Calculated properties

| Formula | Case | Functional | Remark | Result |
|---|---|---|---|---|
| hydroxylated α-Al2O3(0001), with 15.3 bridging OH per nm² | N atom (bonded to 3 C and Al) of intact adsorbed AlH3(NMe3), coverage 0.73 per nm² | r2SCAN+rVV10 | - | N–C bond length 1.47 Å; N–Al bond length 2.22 Å; vertical offset Δz from the highest non-H atom of the pre-adsorption surface 4.3 Å |
| clean Ir(111) | N atom (bonded to 2 C and Al) of intact adsorbed Al(NMe2)3, at a coverage of 0.98/nm² | r2SCAN+rVV10 | - | N–C bond length 1.44 Å; N–Al bond length 1.81 Å; vertical offset Δz from the highest non-H atom of the pre-adsorption surface 3.7 Å |
| (0001) face of beta-Si3N4 bearing 6.0 NH2 and 6.0 NH species per square nanometre | N atom (in a molecule with no bond to the surface; bonded to 2 C and Si; accepting an H bond from N; one of 2 alike) of intact adsorbed SiH2(NEt2)2, at a coverage of 0.67/nm² | r2SCAN+rVV10 | - | N–C bond length 1.46 Å; N–Si bond length 1.72 Å; r(H···A) as hydrogen-bond acceptor from N–H 2.35 Å; vertical offset Δz from the highest non-H atom of the pre-adsorption surface 3.1 Å |
| α-cristobalite SiO2(101) with 4.9 single silanols per nm² | N atom (in C6H20N4Ta; bonded to 2 C and Ta; accepting an H bond from O) of the adsorbed product of the step O-Ta(NMe2)4* + NH3 → O-Ta(NH2)(NMe2)3* + HNMe2 (earlier: Ta(NMe2)5 binds at O-H and loses NMe2 as HNMe2), coverage 0.61 per nm² | r2SCAN+rVV10 | the product may have lower forms | N–C bond length 1.46 Å; N–Ta bond length 1.99 Å; r(H···A) as hydrogen-bond acceptor from O–H 1.97 Å; vertical offset Δz from the highest non-H atom of the pre-adsorption surface 1.9 Å |
| clean MgO(100) surface | N atom (bonded to 2 C and Zr) of intact adsorbed Zr(NMe2)4, at a coverage of 0.71/nm² | r2SCAN+rVV10 | - | N–C bond length 1.45 Å; N–Zr bond length 2.11 Å; vertical offset Δz from the highest non-H atom of the pre-adsorption surface 4.7 Å |
| cubic diamond (carbon) | nitrogen in an interstitial position (N_i), charge state 0, C_2v symmetry | PBEsol at r2SCAN's lattice | - | length of the shortest N–C bond at the defect center 1.274 Å |
| amorphous InGaZnO4 surface with OH at an areal density of 6.9 nm⁻² | N atom (in C12H29N3Ta; bonded to C and Ta) of the adsorbed product of the step O-H* + Ta(NtBu)(NEt2)3 → O-Ta(NtBu)(NEt2)2* + HNEt2, at a coverage of 0.86/nm² | r2SCAN+rVV10 | one small patch, and a learned potential made the glass; the surface is metastable, as it has a lower form; the product may have lower forms | N–C bond length 1.44 Å; N–Ta bond length 1.77 Å; vertical offset Δz from the highest non-H atom of the pre-adsorption surface 2.2 Å |